Calculated properties

According to PBE, NbW6 [No. 69] (+1% axial strain along [001] at fixed cross-section) has a D(E) averaged from about 0.2 eV below to about 0.2 eV above E_F of 0.418 states/eV per atom, an elastic strain energy of 2.188 meV/atom and a stress along the uniaxial loading direction (positive for tension) of 4.429 GPa.

At the PBEsol level, NiAs-type NbS (under biaxial strain of +3% in the (0001) plane, other dimensions fixed) shows a D(E) averaged from about 0.2 eV below to about 0.2 eV above E_F of 0.693 states/eV per atom, a mean magnitude of the group velocity on the Fermi surface of 5.021 10⁵ m/s, an elastic strain energy of 32.28 meV/atom and a mean biaxial stress (tension positive) of 10.84 GPa.

According to optB88-vdW, TaMoSe3Te [No. 156] has a D(E) averaged from about 0.2 eV below to about 0.2 eV above E_F of 0.522 states/eV per atom.

At the revPBE level, ScGaAl2As4 [No. 123] shows a D(E) averaged from about 0.2 eV below to about 0.2 eV above E_F of 0.330 states/eV per atom.

At the PBEsol level, Ti3Nb2CN4 [R3m] (+1% uniaxial strain along [0001]) shows a D(E) averaged from about 0.2 eV below to about 0.2 eV above E_F of 0.354 states/eV per atom, an elastic strain energy of 1.105 meV/atom and a stress along the uniaxial loading direction (positive for tension) of 3.820 GPa.

According to LDA, Al4N3P [No. 156] has a D(E) averaged from about 0.2 eV below to about 0.2 eV above E_F of 0.073 states/eV per atom.

At the PW91 level, RuCoSi4 [No. 123] (pressure: 16 GPa) shows a D(E) averaged from about 0.2 eV below to about 0.2 eV above E_F of 0.373 states/eV per atom.

According to PW91, ScMn5Sn2C2 [No. 139] has a D(E) averaged from about 0.2 eV below to about 0.2 eV above E_F of 0.771 states/eV per atom, a spin polarization P close to the Fermi level of -34.58 % and a maximum site-projected spin moment of 3.234 μ_B.

According to PBEsol, CaZrPd4Bi2 [R-3m] (at 4 GPa) has a D(E) averaged from about 0.2 eV below to about 0.2 eV above E_F of 0.262 states/eV per atom.

According to PBEsol, VN [No. 225] (constrained to the NbN lattice) has a D(E) averaged from about 0.2 eV below to about 0.2 eV above E_F of 1.249 states/eV per atom, a spin polarization P close to the Fermi level of 38.43 % and a maximum site-projected spin moment of 0.615 μ_B.

At the PBEsol level, HfSn [No. 198] shows a D(E) averaged from about 0.2 eV below to about 0.2 eV above E_F of 0.842 states/eV per atom.

At the PBEsol level, L12 PtNi3 [No. 221] shows a D(E) averaged from about 0.2 eV below to about 0.2 eV above E_F of 1.595 states/eV per atom, a spin polarization P close to the Fermi level of -63.73 % and a maximum site-projected spin moment of 0.666 μ_B.

According to PBEsol, CaPbP [No. 187] has a D(E) averaged from about 0.2 eV below to about 0.2 eV above E_F of 0.424 states/eV per atom, a mean magnitude of the group velocity on the Fermi surface of 6.250 10⁵ m/s, an elastic constant C11 of 49.55 GPa, an elastic constant C12 of 117.5 GPa, an elastic constant C13 of 10.94 GPa and an elastic constant C33 of 61.54 GPa.

At the PBEsol level, KGeAsI2 [No. 187] (pressure: 1.5 GPa) shows a D(E) averaged from about 0.2 eV below to about 0.2 eV above E_F of 1.073 states/eV per atom.

At the revPBE level, ordered Hf0.25Zr0.25Ti0.5N [No. 65] ((001)-plane biaxial strain: +4.5%) shows a D(E) averaged from about 0.2 eV below to about 0.2 eV above E_F of 0.471 states/eV per atom.

At the SCAN level, ordered PdNiGe0.5Si1.5 [No. 6] (+4.5% [010]/[100] shear strain) shows a D(E) averaged from about 0.2 eV below to about 0.2 eV above E_F of 0.282 states/eV per atom.

At the LDA level, CoPtNi6 [P4/mmm] shows a D(E) averaged from about 0.2 eV below to about 0.2 eV above E_F of 1.514 states/eV per atom, a spin polarization P close to the Fermi level of -65.98 % and a maximum site-projected spin moment of 1.754 μ_B.

Measurements on Ni3Fe (Cu3Au type (L1_2), Pm-3m) find an ordered moment of 2.97 μB (for Fe, 298 K, neutron diffraction and magnetization). According to LDA, Ni3Fe [No. 59] has a D(E) averaged from about 0.2 eV below to about 0.2 eV above E_F of 0.944 states/eV per atom, a spin polarization P close to the Fermi level of -60.86 % and a maximum site-projected spin moment of 2.681 μ_B.

At the rev-vdW-DF2 level, NbWSe2Te2 [No. 156] (+3.6% axial strain along [1-100] at fixed cross-section) shows a D(E) averaged from about 0.2 eV below to about 0.2 eV above E_F of 0.561 states/eV per atom, an elastic strain energy of 11.77 meV/atom and a stress along the uniaxial loading direction (positive for tension) of 4.491 GPa.

According to PBEsol, ScHfMn4 [F-43m] has a D(E) averaged from about 0.2 eV below to about 0.2 eV above E_F of 1.216 states/eV per atom, a spin polarization P close to the Fermi level of 41.04 % and a maximum site-projected spin moment of 0.497 μ_B.

According to optB88-vdW, InBNP [No. 156] has a D(E) averaged from about 0.2 eV below to about 0.2 eV above E_F of 0.201 states/eV per atom and a mean magnitude of the group velocity on the Fermi surface of 9.470 10⁵ m/s.

According to PBEsol, Ti2RuCu [No. 99] has a D(E) averaged from about 0.2 eV below to about 0.2 eV above E_F of 0.920 states/eV per atom, a mean magnitude of the group velocity on the Fermi surface of 2.752 10⁵ m/s, a direction-averaged ω_p of 4.084 eV, a basal-plane Drude plasma energy ħω_p of 3.902 eV, a c-axis Drude plasma frequency of 4.426 eV and an orientationally averaged ρλ figure of merit of 9.782 10⁻¹⁶ Ω m².

At the r²SCAN level, Zr2CN [No. 123] ((001)-plane biaxial strain: +2.4%) shows a D(E) averaged from about 0.2 eV below to about 0.2 eV above E_F of 0.246 states/eV per atom and a mean magnitude of the group velocity on the Fermi surface of 8.312 10⁵ m/s.

At the PBE level, Pd8PI [No. 81] (ε_[110] = -1%, uniaxial) shows a D(E) averaged from about 0.2 eV below to about 0.2 eV above E_F of 0.468 states/eV per atom, an elastic strain energy of 0.539 meV/atom and a stress along the uniaxial loading direction (positive for tension) of -1.057 GPa.